Computed values

compound & space group & functional & result \\
\hline
C$_{24}$H$_{28}$Cl$_{4}$N$_{4}$O$_{4}$Pt & P$\bar{1}$ & r2SCAN+rVV10 & electron occupation of the 2p subshell per nitrogen atom 3.6; occupied N 2p band centre relative to the VBM -4.80 eV; electron occupation of the 1s subshell per hydrogen atom 0.7; occupied H 1s band centre relative to the VBM -4.91 eV; electron occupation of the 5d subshell per platinum atom 7.9; occupied Pt 5d band centre relative to the VBM -3.51 eV \\
CmPoBr & P4/nmm & HSE06 & calculated band gap 0.7 eV \\
copper gold telluride CuAu$_{3}$Te$_{2}$ & R$\bar{3}$m & r2SCAN+rVV10 & electron DOS effective mass 0.69 m_e; N$_{c}$ at 300 K 1.5e+19 per cm³; gap to the next-higher conduction band 0.00 eV; hole effective mass m$_{p}$* 0.72 m_e; density-of-states mass m$_{d}$* for holes 3.1 m_e; 300 K effective density of valence-band states N$_{V}$ 1.3e+20 per cm³ \\
FeMg$_{2}$O$_{6}$Te & P1 & r2SCAN+U & average spin moment per Fe atom including induced moments 4 μB \\
Ti2I3Br3 & P-62m & r2SCAN+U+rVV10 & Ti–Br nearest-neighbor distance 2.60 Å; Ti–I nearest-neighbor distance 2.80 Å \\
BaCaZr2O6 & Cmmm & r2SCAN & elastic constant C$_{11}$ 294 GPa; elastic constant C$_{12}$ 63.1 GPa; elastic constant C$_{13}$ 94.3 GPa; elastic constant C$_{22}$ 272 GPa; elastic constant C$_{23}$ 101 GPa; elastic constant C$_{33}$ 347 GPa \\
intermetallic BaSc$_{4}$In$_{5}$ & P4/mmm & r2SCAN & volume-specific absorption cross-section σ$_{abs}$/V of a small sphere in H₂O (400–700 nm) 17 μm²/μm³; volume-specific absorption cross-section σ$_{abs}$/V of a small sphere in H₂O (700–1350 nm) 5.1 μm²/μm³ \\
sodium silver actinium fluoride NaAg$_{2}$AcF$_{8}$ & I422 & r2SCAN & conduction-band effective mass parallel to the ab plane 39 m_e \\